At the r²SCAN level, cubic Laves phase Au2Pb ((001) in-plane biaxial strain of +1.6%) (remark: doubtful: the k-mesh, or the interpolation on it, may be too coarse) shows an E_strained − E_unstrained of 3.634 meV/atom and a ⟨σ_∥⟩ (tension positive) of 1.650 GPa.

According to PBE, rhombohedral Ge2ZrTiO6 (space group No. 160) (+2.4% strain applied along the [0001] axis) has an E_strained − E_unstrained of 2.210 meV/atom and a uniaxial stress (tension positive) of 2.388 GPa.

At the PET-OMat-S (machine-learned potential) level, tetragonal yttrium nickel borocarbide (YNi2B2C) (space group No. 139) ((001) in-plane biaxial strain of -1%) shows an E_strained − E_unstrained of 1.961 meV/atom and a ⟨σ_∥⟩ (tension positive) of -2.880 GPa.

At the MACE-MPA-0+D3(BJ) (machine-learned potential) level, monoclinic In7N2P3As2 (space group No. 8) ((010) in-plane biaxial strain of -1%) shows an E_strained − E_unstrained of 1.848 meV/atom and a ⟨σ_∥⟩ (tension positive) of -1.285 GPa.

At the PET-OMat-S (machine-learned potential) level, CoNiB2 (space group Pmn21) (-1.5% uniaxial strain along [100], other dimensions held) shows an E_strained − E_unstrained of 2.403 meV/atom and a uniaxial stress (tension positive) of -6.575 GPa.

According to optB88-vdW, monoclinic Ga2In2AsSb3 (space group No. 6) ((100) in-plane biaxial strain of -3%) has an E_strained − E_unstrained of 18.07 meV/atom and a ⟨σ_∥⟩ (tension positive) of -3.148 GPa.

At the Stillinger-Weber (force field) level, an isolated sheet of W2MoS3Se3 (uniaxial strain ε_yy = +2.4%, y in-plane and ⊥ shortest lattice vector) shows an E_strained − E_unstrained of 6.049 meV/atom and a 2D uniaxial stress σ (positive in tension) of 2.650 N/m.

According to MEAM (force field), monoclinic FeCo2 (space group No. 12) (+3% equibiaxial strain in (001), other strain components zero) has an E_strained − E_unstrained of 25.37 meV/atom and a ⟨σ_∥⟩ (tension positive) of 10.98 GPa.

According to PET-MAD-S 1.6 (machine-learned potential), TiTaNb2N4 (space group P3m1) (-3% biaxial strain in the (0001) plane) has an E_strained − E_unstrained of 41.99 meV/atom and a ⟨σ_∥⟩ (tension positive) of -22.79 GPa.

At the PBE level, rhombohedral Li2TaNbO6 (space group No. 148) (-4.5% equibiaxial strain in (11-20), other strain components zero) shows an E_strained − E_unstrained of 57.08 meV/atom and a ⟨σ_∥⟩ (tension positive) of -19.94 GPa.

According to PET-OMat-S (machine-learned potential), hexagonal BaAg5 (space group No. 191) ((0001) in-plane biaxial strain of +1.6%) has an E_strained − E_unstrained of 2.233 meV/atom and a ⟨σ_∥⟩ (tension positive) of 0.916 GPa.

At the PBE level, monoclinic In2GaAl3N6 (space group No. 8) (-3.6% equibiaxial strain in (001), other strain components zero) shows an E_strained − E_unstrained of 41.85 meV/atom and a ⟨σ_∥⟩ (tension positive) of -15.92 GPa.

According to PBEsol, trigonal Cd2AsCl (space group No. 156) (+1% strain applied along the [0001] axis) has an E_strained − E_unstrained of 0.061 meV/atom and a uniaxial stress (tension positive) of 0.245 GPa.

At the PBEsol level, an isolated sheet of GeSc2S2Te2 (in-plane strain: -1%, biaxial) shows an E_strained − E_unstrained of 2.175 meV/atom and a mean in-plane 2D stress (positive = tensile) of -1.773 N/m.

According to PET-OMAD-S+D3(BJ) (machine-learned potential), trigonal Hf2ZrS6 (space group No. 164) (-2.25% equibiaxial strain in (0001), other strain components zero) has an E_strained − E_unstrained of 11.22 meV/atom and a ⟨σ_∥⟩ (tension positive) of -4.074 GPa.

According to r²SCAN, orthorhombic BaPbHfZrO6 (space group No. 47) (+1% strain applied along the [010] axis) has an E_strained − E_unstrained of 1.044 meV/atom and a uniaxial stress (tension positive) of 2.305 GPa.

At the r²SCAN level, trigonal GaInAsSb (space group No. 156) ((0001) in-plane biaxial strain of +1.5%) shows an E_strained − E_unstrained of 4.593 meV/atom and a ⟨σ_∥⟩ (tension positive) of 1.669 GPa.

According to PBEsol, Al2PSb (space group R3m) (-1.6% biaxial strain in the (11-20) plane) has an E_strained − E_unstrained of 5.451 meV/atom and a ⟨σ_∥⟩ (tension positive) of -2.195 GPa.

At the PBEsol level, GaAlP2 (space group R3m) (+4.5% biaxial strain in the (0001) plane) shows an E_strained − E_unstrained of 44.49 meV/atom and a ⟨σ_∥⟩ (tension positive) of 7.359 GPa.

At the MACE-MPA-0+D3(BJ) (machine-learned potential) level, monoclinic Cd2SnZnO4 (space group No. 6) (+2.4% equibiaxial strain in (001), other strain components zero) shows an E_strained − E_unstrained of 10.18 meV/atom and a ⟨σ_∥⟩ (tension positive) of 4.233 GPa.

At the PET-OMat-S (machine-learned potential) level, wurtzite aluminium antimonide (-0.75% strain applied along the [0001] axis) shows an E_strained − E_unstrained of 0.472 meV/atom and a uniaxial stress (tension positive) of -0.677 GPa.

According to GFN1-xTB (tight binding), rhombohedral Ti4C3N (space group No. 166) ((0001) in-plane biaxial strain of -2.25%) has an E_strained − E_unstrained of 15.04 meV/atom and a ⟨σ_∥⟩ (tension positive) of -11.62 GPa.

At the GFN1-xTB (tight binding) level, an isolated sheet of Zr4SSe7 (in-plane strain: +3%, biaxial) shows an E_strained − E_unstrained of 14.48 meV/atom and a mean in-plane 2D stress (positive = tensile) of 1.691 N/m.

According to PBE, rhombohedral thallium arsenic selenide (Tl3AsSe3) (space group No. 160) ((10-10) in-plane biaxial strain of +1%) has an E_strained − E_unstrained of 0.220 meV/atom and a ⟨σ_∥⟩ (tension positive) of 0.115 GPa.

According to LDA, hexagonal Ta2VN3 (space group No. 174) ((0001) in-plane biaxial strain of -2.25%) has an E_strained − E_unstrained of 24.44 meV/atom and a ⟨σ_∥⟩ (tension positive) of -17.10 GPa.

According to PET-OMat-S (machine-learned potential), rhombohedral Y2Sc2Al3N7 (space group No. 166) (+3.6% equibiaxial strain in (0001), other strain components zero) has an E_strained − E_unstrained of 39.58 meV/atom and a ⟨σ_∥⟩ (tension positive) of 14.84 GPa.

According to r²SCAN, β′-molybdic oxide ((001) in-plane biaxial strain of -1%) has an E_strained − E_unstrained of 0.990 meV/atom and a ⟨σ_∥⟩ (tension positive) of -1.261 GPa.

According to PET-OMAD-S (machine-learned potential), monoclinic NbWSi4 (space group No. 12) (+1.5% strain applied along the [010] axis) has an E_strained − E_unstrained of 2.502 meV/atom and a uniaxial stress (tension positive) of 3.805 GPa.

At the r²SCAN level, hexagonal dilithium peroxide ((0001) in-plane biaxial strain of +1.5%) shows an E_strained − E_unstrained of 2.401 meV/atom and a ⟨σ_∥⟩ (tension positive) of 3.382 GPa.

According to PBEsol, orthorhombic Fe14CoNi (space group No. 65) ((001) in-plane biaxial strain of +1%) (remark: doubtful) has an E_strained − E_unstrained of 2.232 meV/atom.

At the MACE-MPA-0+D3(BJ) (machine-learned potential) level, CuAu-ordered GaAlN2 (+2% equibiaxial strain in (001), other strain components zero) shows an E_strained − E_unstrained of 10.63 meV/atom and a ⟨σ_∥⟩ (tension positive) of 7.453 GPa.

At the MEAM (force field) level, orthorhombic MnFeCoNi (space group No. 25) ((001) in-plane biaxial strain of +0.8%) shows an E_strained − E_unstrained of 1.304 meV/atom and a ⟨σ_∥⟩ (tension positive) of 2.255 GPa.